Within ωB97M-V//ωB97X-D3(BJ), gaseous Ta(OEt)3 (name: triethoxotantalum) is found to have a Ta 5d share of the orbital emptied by vertical ionization of 58 %, a Ta 6s share of the orbital emptied by vertical ionization of 39 % and a root-mean-square radius of the orbital emptied by vertical ionization of 1.7 Å.

Within r²SCAN-D4//ωB97X-D3(BJ), gaseous SeMe(iPr) (name: isopropyl(methyl)selenium) (remark: not checked against measurements; the ion is at best metastable) is found to have an adiabatic electron affinity (the anion is in loosely held pieces) of -0.34 eV and an anion vertical detachment energy (the anion is in loosely held pieces) of 1.78 eV.

Within HSE06 ΔSCF on r²SCAN+rVV10 geometries, a surface Ga atom (bonded to 3 O, and to O of the adsorbate; 1.3 Å below the adsorbate-free surface's top heavy atom) beside intact adsorbed hexafluoroacetylacetone (enol) on OH-terminated amorphous InGaZnO4 (6.9 OH nm⁻²) (coverage 0.86 per nm²) (remark: its lab check passed, but had no case like this; one small patch, and a learned potential made the glass; the surface is metastable, as it has a lower form; at best metastable, as a reacted form is lower; a bond of the surface opens) is found to have a core-level Ga 2p3/2 binding-energy shift (relative to the substrate's own line) of 0.90 eV.

Within HSE06-D3//r²SCAN+rVV10, SiMe2Cl2 adsorbed on bare α-Al2O3(0001) (coverage 0.73 per nm², reacted: split into SiC2H6Cl (on O) and Cl (on Al), 1 Si-Cl bond opened) (remark: not checked against measurements; other products may be lower) is found to have a reactive adsorption energy from the gas (negative if exothermic) of -2.34 eV.

N trapped at a vacancy of Si in Pd2Si (space group P-62m) (the lowest of the inequivalent Si sites, N next to 1 Si and 3 Pd, host Si displaced off the lattice sites, including the vacancy's formation, N taken from NH3 with release of H2, removed Si referred to the pure element) was studied in r²SCAN+rVV10 on rescaled r²SCAN geometries (remark: not checked against measurements; the whole cell distorts, so it may depend much on the cell's size), where its solution energy (without zero-point energy) equals 4.73 eV and its solution energy (with zero-point energy from r2SCAN) equals 4.29 eV.

Diffusion of interstitial Zr in α-quartz SiO2 (space group P3_221) (path: the lowest for long-range travel along one line, charge +2) was studied in r2SCAN (remark: the supercell may bias an open shell's anisotropy; not checked against measurements), where its slope of the migration barrier with tensile biaxial strain in the (001) plane equals -47 meV/%, its slope of the migration barrier with tensile strain under uniaxial stress along [100] (minimum over orientations) equals -45 meV/% and its slope of the migration barrier with tensile strain under uniaxial stress along [100] (maximum over orientations) equals 9 meV/%.

cleavage of adsorbed CH3I into adsorbed CH3 and I on IrSi(011) was studied in non-spin-polarized r²SCAN+rVV10//rev-vdW-DF2 (remark: the same calculation in rev-vdW-DF2 missed its lab check; these minima needn't be the lowest), where its forward barrier from the local minimum just before the transition state equals 0.505 eV and its reverse barrier from the local minimum just after the transition state equals 1.387 eV.

a single Ir adatom on Ti(0001) with both in-plane lattice constants reduced by 1.5% was studied in RPBE (remark: the same calculation in r2SCAN+rVV10 missed its lab check on metal adatoms), where its adsorption energy from the free atom (negative if bound) equals -7.674 eV.